Calculated properties

Within HSE06, SnGeF$_{8}$ (C2/m) is found to have a computed bandgap energy of 6.41 eV. Within HSE06, SrAcAlTiO6 (R3m) is found to have a computed bandgap energy of 4.18 eV.